{"formula": "an adatom of Sb on free-standing monolayer 1T-ZrS2", "xc": "dielectric-dependent range-separated hybrid r2SCAN", "remark": "such values missed their lab check", "(2+/+) charge transition level above the VBM [eV]": 1.37, "(2+/+) charge transition level below the CBM [eV]": 1.49, "defect level ε(+2/+1) with respect to the vacuum level [eV]": -6.14, "(+/0) charge transition level above the VBM [eV]": 1.90, "(+/0) charge transition level below the CBM [eV]": 0.96, "defect level ε(+1/0) with respect to the vacuum level [eV]": -5.60}
{"formula": "rutile GeO2", "case": "substitutional Y on the Ge site, net spin 2 μB at charge +1 and 1 μB at charge 0", "xc": "HISS", "remark": "this method missed its lab check", "(+/0) charge transition level above the VBM [eV]": 0.73, "(+/0) charge transition level below the CBM [eV]": 4.31}
{"formula": "interstitial tellurium within the layer of free-standing single-layer 2H-WTe2", "xc": "rev-vdW-DF2", "remark": "the same atoms are lower as another defect; such values missed their lab check", "(+/0) charge transition level above the VBM [eV]": 0.37, "(+/0) charge transition level below the CBM [eV]": 0.73, "(0/-) charge transition level below the CBM [eV]": -0.04}
{"formula": "quartz (SiO2)", "sg": "P3221", "case": "substitutional S on the O site adjacent to substitutional B on the Si site, in its lowest form at each charge", "xc": "hybrid DFT (HSE06)", "remark": "not checked against measurements", "(0/-) charge transition level above the VBM [eV]": 3.56, "shift per unit pressure of the (0/-1) defect level measured from the valence band edge, ET − EV [meV/GPa]": -52, "pressure derivative of the (0/-1) level depth below the conduction-band minimum [meV/GPa]": 157}